hybrid DFT (HSE06) run on alpha-aluminium oxide (space group R3̄c), As_Al center, charge -1, spin 1/2, about C3 symmetry, nucleus: Al with 6 O at 1.87 to 1.98 Å, 3.19 Å from the atom with the most spin finished: ²⁷Al quadrupolar coupling constant = 2.32 MHz, EFG asymmetry parameter η = 0.00, spin density integrated over the atom's Voronoi cell = 0.010 electrons, N_s↑ − N_s↓ in the atom's PAW sphere = -0.001 electrons, net p-electron spin within the atom's projector augmented-wave sphere = -0.001 electrons, d-orbital spin population in the atom's PAW sphere = 0.001 electrons